{"compound": "wurtzite AlN", "space_group": "P63mc", "system": "Fe on Al's site, charge +1, spin 2, about C3v symmetry, nucleus: Al with 4 N at 1.87 to 1.90 Å, 3.14 Å from the atom with the most spin, mean of 6 alike", "method": "r2SCAN on HSE06 geometries", "remark": "the sign means little, as η is near 1", "quadrupole coupling eQVzz/h of ²⁷Al [MHz]": -2.53}
{"compound": "corundum (Al2O3)", "system": "interstitial rhodium, charge +1, spin 1, about S6 symmetry, nucleus: Al with 6 O at 1.85 to 1.97 Å, 6.61 Å from the atom with the most spin, mean of 6 alike", "method": "HSE", "quadrupole coupling eQVzz/h of ²⁷Al [MHz]": 2.13, "field-gradient asymmetry η": 0.65, "net spin on the atom (in its Voronoi cell) [electrons]": 0.000}